{"compound": "ZnCu2SiSSe3", "space_group": "Cc, monoclinic", "method": "r²SCAN", "hole effective mass mh* harmonically averaged over directions [m₀]": 0.427, "total energy minus that of the Cm configuration in which 67% of pairs are unlike [meV per atom]": 3.057}
{"compound": "1T-PtSe2", "space_group": "P-3m1, trigonal", "system": "under uniaxial strain of +0.5% in the [11-20] direction", "method": "rev-vdW-DF2", "DOS within ~0.2 eV of EF [states/eV per atom]": 0.281, "⟨vF⟩ [10⁵ m/s]": 4.262, "energy difference ΔE with respect to the unstrained lattice [meV per atom]": 0.190, "uniaxial stress (tension positive) [GPa]": 0.606}